DFT results

Within DFT-PBEsol, substitutional aluminum on the silicon site (site 1 of 2) in tetragonal Ge5 Si4 Sn1 in I-4m2 (25% Al-doped) is found to have a lattice parameter along the a axis of 3.974 Å, a lattice constant c of 29.14 Å, an average distance from the dopant site to its 4 nearest neighbors of 2.495 Å and a change in average atomic volume of 2.105 %.